{"compound": "HfO2(-111) (monoclinic, hydroxylated, 2.3 terminal OH nm⁻² + 2.3 bridging OH nm⁻²)", "system": "C atom (in CH3O3S; bonded to 3 H and S) of reacted MeSO3H (split into CH3O3S (on Hf) and H (on O)), adsorbate coverage of 0.76 per nm²", "method": "PBEsol ΔSCF on r2SCAN+rVV10 geometries", "remark": "not checked against measurements; other products may be lower", "core-level C 1s binding-energy shift (relative to C bonded to 3 H and S in gaseous MeSO3H) [eV]": -1.48}